Computed values

Rh2Ga13 [P-1] / r2SCAN / volume: 17.4 Å³/atom